According to DFT (r2SCAN), ScGaAlN₃ in P6₃mc, no. 186 has a formation energy of -1.3 eV/atom.

At the DFT (r2SCAN) level, ordered Rb₀.₅Li₂.₅Bi in P3m1, no. 156 shows a formation energy of -0.6 eV/atom.

According to DFT (LDA), KBrF₂ in P6₃/mmc, no. 194 has a formation energy of -2.0 eV/atom.

At the TPSS level, TiHfV₂N₄ in P3m1, no. 156 shows a formation energy of -1.3 eV/atom.

According to hybrid DFT (HSE06), CuZnIn in F-43m, no. 216 has a formation energy of 0.0 eV/atom.

At the DFT (r2SCAN) level, Sr2AgO2Cl in R-3m shows a formation energy of -2.3 eV/atom.

According to DFT (LDA), Hf₅Sc₃In in Fmm2, no. 42 (remark: doubtful: it includes the strain energy of another functional's geometry) has a formation energy of 0.0 eV/atom.

At the SCAN level, Hf₂Te₂SeS₇ in P1, no. 1 (remark: doubtful: it includes the strain energy of another functional's geometry) shows a formation energy of -0.9 eV/atom.

According to hybrid DFT (HSE06), YPt₂Zn in I4/mmm, no. 139 (remark: doubtful: it includes the strain energy of another functional's geometry) has a formation energy of -1.0 eV/atom.

At the DFT (r2SCAN) level, La₂Ti₄Co₃Ir in Amm2, no. 38 shows a formation energy of -0.3 eV/atom.

At the PET-OMat-S (machine-learned potential) level, LaIrC₂ in Cmcm, no. 63 shows a formation energy of -0.3 eV/atom.

At the hybrid DFT (HSE06) level, RuGe2 in Pnnm shows a formation energy of -0.2 eV/atom.

At the TM level, Ti₂Ni₂GeSi in R3m, no. 160 (remark: doubtful: it includes the strain energy of another functional's geometry) shows a formation energy of -0.7 eV/atom.

According to PET-OMat-S (machine-learned potential), EuMg₂Ag in Cmcm, no. 63 has a formation energy of -0.2 eV/atom.

According to rVV10, WTiSe₃Te in P3m1, no. 156 has a formation energy of -0.6 eV/atom.

At the DFT-PBEsol level, TiMoN₂ in P-6, no. 174 shows a formation energy of -1.2 eV/atom.

According to DFT-PBEsol, Ga2Sb4N3As3 in Pmm2 has a formation energy of 0.4 eV/atom.

According to MS-PBEl, ordered Zr₀.₅Ti₀.₅As in P-6m2, no. 187 has a formation energy of -1.1 eV/atom.

At the SevenNet-l3i5 (machine-learned potential) level, Ca4N2ClI in R-3m shows a formation energy of -1.4 eV/atom.

According to DFT (r2SCAN), Ra3Sr3SO5 in Cm has a formation energy of -2.6 eV/atom.

At the rVV10 level, Tl₃Ga₃SSe₅ in Cm, no. 8 shows a formation energy of -0.3 eV/atom.

According to RPA@r²SCAN, WRu3Si4 in R3 has a formation energy of -0.4 eV/atom.

According to DFT (LDA), MgYNS in P4/mmm, no. 123 has a formation energy of -1.6 eV/atom.

According to hybrid DFT (HSE06), MgRhPdGa in F-43m, no. 216 has a formation energy of -0.9 eV/atom.

According to MS-B86bl, LaAg4 in I4/mmm has a formation energy of -0.2 eV/atom.

According to DFT (r2SCAN), Hg₃Zn₃Se₄Te₂ in Cm, no. 8 has a formation energy of -0.4 eV/atom.

At the DFT-PBEsol level, Sr₂HfSe₄ in I4/mmm, no. 139 shows a formation energy of -1.6 eV/atom.

At the DFT-PBEsol level, rock-salt SrO in Fm-3m shows a formation energy of -2.8 eV/atom. When it is measured, the formation enthalpy is -141.1 kcal/mol, or -3.059 eV/atom (298 K).

At the DFT (r2SCAN) level, Sc₂MoGa₅ in I4mm, no. 107 shows a formation energy of -0.4 eV/atom.

At the DFT-PBEsol level, LaIrNi in P-6m2, no. 187 shows a formation energy of -0.4 eV/atom.

At the DFT-PBEsol level, Sc2BiSe in R-3m shows a formation energy of -1.2 eV/atom.

At the MACE-MPA-0 (machine-learned potential) level, In₃AlP₂Sb₂ in Pm, no. 6 shows a formation energy of -0.2 eV/atom.